Ti2Si5 (Fddd) by r²SCAN → formation enthalpy -0.3 eV/atom
LaCoAl4 (Pmma) by r²SCAN → formation enthalpy -0.5 eV/atom
PtIr3Mn2Cr2 (P-4m2, #115) by r²SCAN → formation enthalpy -0.4 eV/atom
Fe5SiB2 (I4/mcm, #140) by PBEsol → formation enthalpy -0.4 eV/atom
RuBiLaO5 (Pbcn, #60) by r2SCAN+rVV10 → formation enthalpy -2.1 eV/atom
Sr3YFeN4 (P21) by r²SCAN → formation enthalpy -1.0 eV/atom
Ag4CoS3 (Pc) by r2SCAN+rVV10 → formation enthalpy -0.2 eV/atom
SnNiLa2S6 (P-1, #2) by r2SCAN+rVV10 → formation enthalpy -1.5 eV/atom
Ga2AgPd (Amm2, #38) by r²SCAN → formation enthalpy -0.3 eV/atom
K3MgHf2Ti2Te10 (P-1) by r²SCAN → formation enthalpy -1.0 eV/atom
perovskite VKF3 (Pm-3m, #221) by r2SCAN+U → formation enthalpy -3.1 eV/atom
Ni2MgCuO4 (C2/m, #12) by r2SCAN+U → formation enthalpy -1.6 eV/atom
YGa3Ge (R3m), no spin by r²SCAN → formation enthalpy -0.4 eV/atom
Ba3O2(O2) (Pnnm) by r²SCAN → formation enthalpy -2.5 eV/atom
Fe4Mn3CrTi3Zr (Pm, #6) by r²SCAN → formation enthalpy -0.1 eV/atom
Bi3Ba4KO (I4/mcm, #140) by r2SCAN+rVV10 → formation enthalpy -1.5 eV/atom
W4Ni3Cu6S20 (C2, #5) by r2SCAN+rVV10 → formation enthalpy -0.4 eV/atom
TiRhCu2O6 (Pnnm, #58) by r²SCAN → formation enthalpy -1.5 eV/atom
Zr2CuN3 (P2/c, #13) by r²SCAN → formation enthalpy -1.3 eV/atom
AgNbS2 (P21/m), no spin by r2SCAN+rVV10 → formation enthalpy -0.9 eV/atom
Ru2BiO5 (P-1, #2) by r2SCAN+rVV10 → formation enthalpy -1.2 eV/atom
Zn2HgO3 (Cc, #9) by r2SCAN+rVV10 → formation enthalpy -1.2 eV/atom
Bi2IrVTe6 (I4/mmm) by r2SCAN+rVV10 → formation enthalpy 0.0 eV/atom
TeSeO (P-1) by r2SCAN+rVV10 → formation enthalpy -0.5 eV/atom
RuIn2BaO6 (P6_3/mmc, #194) by r²SCAN → formation enthalpy -1.6 eV/atom
Cu2O5Se (C2/c, #15) by r2SCAN+U+rVV10 → formation enthalpy -0.7 eV/atom
Fe2AlVO6 (R3) by r2SCAN+U → formation enthalpy -2.3 eV/atom
Ge2Se5 (P41212) by r2SCAN+rVV10 → formation enthalpy -0.2 eV/atom
YMn2Co (F-43m) by r²SCAN → formation enthalpy 0.1 eV/atom
W4YB (Pmmn, #59) by r²SCAN → formation enthalpy -0.1 eV/atom
Pd3NbTe3 (Amm2, #38) by r2SCAN+rVV10 → formation enthalpy -0.4 eV/atom
MnNaO2 (C2/c, #15) by r²SCAN → formation enthalpy -2.0 eV/atom